BuNH2 adsorbed on α-cristobalite SiO2(101) with 4.9 single silanols per nm², coverage 0.61 per nm², intact
functional: ωB97M-V//r2SCAN+rVV10
remark: the same calculation in r2SCAN+rVV10 missed its lab check
binding energy to the surface (negative if bound): -0.97 eV